Computed values

According to DFT (r2SCAN), a Zn atom (neighbours O at 1.89, 1.92, 1.98 and 2.06 Å; nearest metal Zn at 3.00 Å; 2.43 Å from the defect) at interstitial H (charge +1; as a hydroxyl; nearest metals Ga at 2.3 Å, Zn at 2.4 Å, Ga at 2.4 Å, Ga at 2.6 Å and Zn at 2.7 Å) in gallium zinc oxide (amorphous, 1 Ga per 2 Zn) (remark: not checked against measurements; a learned potential made the glass; without the cell's charged background, about 0.2 eV higher per unit of positive charge; with the core hole its sign may differ) has a Zn 1s BE shift (initial state only) vs. mean Zn BE of the defect-free film of 0.05 eV and a Zn 1s binding energy shift in the initial-state approximation, relative to the same atom without the defect of 0.42 eV.